First-principles data

With LDA, we obtain for hcp In(0001) surface (7.9 Å film) an average DOS within approximately ±0.2 eV of the Fermi level of 0.575 states/eV per atom.

Calculations on V2Mn(0001) surface [P-3m1, no. 164] (7.8 Å film) with PBE (remark: doubtful) yield an average DOS within approximately ±0.2 eV of the Fermi level of 1.065 states/eV per atom.

Calculations on BaCuCoAs2(100) surface [I-4m2, no. 119] (6.2 Å film) with PBE yield an average DOS within approximately ±0.2 eV of the Fermi level of 0.651 states/eV per atom and a largest on-site spin moment of 0.010 μ_B.

With PBE, we obtain for Ni2Cu3Al5 [P4/mmm, no. 123] an average DOS within approximately ±0.2 eV of the Fermi level of 0.225 states/eV per atom, a Voigt–Reuss–Hill shear modulus of 56.43 GPa, a modulus of elasticity (Hill average) of 148.7 GPa, a C11 of 170.0 GPa, a C12 of 117.8 GPa and a C13 of 121.5 GPa.

Calculations on the (0001) surface of hcp Cd [P63/mmc] (10.6 Å film) with SCAN (remark: doubtful: the k-mesh, or the interpolation on it, may be too coarse) yield an average DOS within approximately ±0.2 eV of the Fermi level of 0.223 states/eV per atom.

Calculations on a (010) slab of CoFe (about 10 Å thick ({110} on the underlying cubic axes), with Mn for the outermost Fe) with PW91 yield an average DOS within approximately ±0.2 eV of the Fermi level of 0.975 states/eV per atom, a spin polarization P close to the Fermi level of -41.59 % and a largest on-site spin moment of 3.151 μ_B.

Calculations on a (11-20) slab of CoNiGeSi3 (about 8 Å thick, with Ir for the outermost Co) with LDA yield an average DOS within approximately ±0.2 eV of the Fermi level of 0.375 states/eV per atom.

Calculations on Cu3Au-type PdCu3(111) surface (10.6 Å film) with PBEsol (remark: doubtful) yield an average DOS within approximately ±0.2 eV of the Fermi level of 0.303 states/eV per atom.